Calculated properties

Calculations on a freestanding sheet of Cl1 Sb1 Se1 (R-3m) (1L) with r2SCAN+D4 (remark: doubtful) yield a valence band maximum below the vacuum level of 6.9 eV.
Calculations on Na substituting for Al in purple plague (AuAl2) (Fm-3m) (3.12% Na) with r2SCAN meta-GGA yield an a of 6.030 Å, a ⟨d_NN⟩ (dopant site, 4-fold coordination) of 2.728 Å and a change in cell volume per atom of 0.966 %.
Calculations on Ga incorporated on the Hg sublattice (GaHg) in beta-HgB4O7 (1/4 substitution) with TM (remark: doubtful: it includes the strain energy of another functional's geometry) yield a substitutional energy of -0.9 eV.
Calculations on Pt2 Si2 Ti1 Zr1 (Pmc21) with MACE-MPA-0 (machine-learned potential) yield a polycrystalline shear modulus in the Voigt-Reuss-Hill approximation of 93.11 GPa, a Young's modulus (Voigt–Reuss–Hill average) of 240.4 GPa, a Poisson's ratio (Hill) of 0.291, a speed of sound (longitudinal, polycrystalline) of 5.557 km/s, a polycrystalline shear wave velocity of 3.017 km/s and a Θ_D (elastic) of 399.0 K.
Calculations on Bi1 Cl6 Cs1 Mn1 (P312) with HISS yield a net magnetization of 0.6 Bohr magnetons per atom.
Calculations on Al1 Ga2 P2 Sb1 (Cm) with r2SCAN meta-GGA yield a formation energy from the elements of -0.4 eV/atom.
With optPBE-vdW, we obtain for Co3 Sn4 (R-3m) a N(E) within ~0.2 eV of E_F of 0.838 states/eV per atom.
Calculations on a freestanding sheet of Br2 Cd1 (P63mc) (1L) with PET-MAD-S 1.6+D3(BJ) (machine-learned potential) yield a cleaving energy of 0.2 J/m².
With DFT-LDA, we obtain for the (11-20) surface of CdHgS2 (R3m) (8.3 Å film) a computed band gap of 1.0 eV.
With r2SCAN meta-GGA, we obtain for Nb1 Ti1 (110) (P4/nmm) (film 4.6 angstroms in thickness) an E_vac − E_F of 4.4 eV.
With DFT (PBEsol), we obtain for a slab cut parallel to the (0001) plane of Au1 Cu2 Sn4 (approximately 9 Å thick, indexed in the ordered unit cell, with In on the outermost Sn sites) an avg. NN distance r_NN of 2.660 Å, a geometric thickness (center to center of the outermost atoms) of 6.896 Å and a substituent–host nearest-neighbor distance in the film of 2.654 Å.
Calculations on Ca2 Cu1 Ge2 (010) (C2/m) (film 4.3 angstroms in thickness) with DFT (PBEsol) yield an avg. NN distance r_NN of 2.597 Å, a height difference between the highest and lowest nuclei in the film of 2.675 Å and a shortest interatomic distance d_min of 2.422 Å.
With DFT (PBEsol), we obtain for K incorporated on the La sublattice (KLa) (12-fold site) in Ag2 La5 Sn1 (I4/mcm) (1/20 substitution) a substitutional energy of 1.2 eV.
With r2SCAN meta-GGA, we obtain for Al4 Au7 Hf4 Pt1 (Imm2) (pair in the close arrangement) (remark: doubtful) an energy change ΔE on forming the pair from isolated defects of 0.146 eV.
With mBEEF, we obtain for Ge1 Hg1 Rb2 Se4 (100) (I-4) (film 3.9 angstroms in thickness) an EA of 3.9 eV.
Calculations on a neutral C vacancy (site 1 of 4) in SnSi5C4Ge2 (Pmm2) (48-atom cell) with DFT (PBEsol) yield a N(E) within ~0.4 eV of E_F of 0.113 states/eV per atom.
With vdW-DF2, we obtain for Hf1 Se8 Ta1 Ti1 Zr1 (P2/m) a volume per atom of 27 A^3/atom.
Calculations on the (100) surface of SrRuIrSi2 (I-4m2) (10.4 Å film) with DFT-LDA yield an E_vac − E_F of 4.2 eV.
Calculations on Pt incorporated on the Nb sublattice (PtNb) in Ba3 Nb2 O9 Sr1 (P-3m1) (1/4 substitution) with SCAN+rVV10 yield a M_tot per cell of 1 μB and a largest atomic spin magnetic moment of 0.410 μB.
Calculations on Zn incorporated on the Sn sublattice (ZnSn) in Au3 In4 Sn2 (P-3m1) (1/8 substitution) with HSE06 hybrid DFT yield a N(E) within ~0.4 eV of E_F of 0.295 states/eV per atom.
Calculations on Al5 Co6 Ti1 (Cmmm) with r2SCAN meta-GGA yield a N(E) within ~0.4 eV of E_F of 0.604 states/eV per atom.
Calculations on C1 Hf2 (R-3m) with r2SCAN meta-GGA yield a formation energy from the elements of -0.8 eV/atom.
Calculations on a neutral Si monovacancy (VSi) in Ca1 Si1 Zn1 (P63/mmc) (relative to the pure elements, supercell of 24 atoms) with HSE06 hybrid DFT (remark: doubtful: it includes the strain energy of another functional's geometry) yield a formation energy E_f of 2.2 eV.
Calculations on MnFe2CoPt2 (P4mm) with r2SCAN meta-GGA yield a N(E) within ~0.2 eV of E_F of 0.458 states/eV per atom, a degree of spin polarisation around E_F of -6.74 % and a largest atomic spin magnetic moment of 3.186 μB.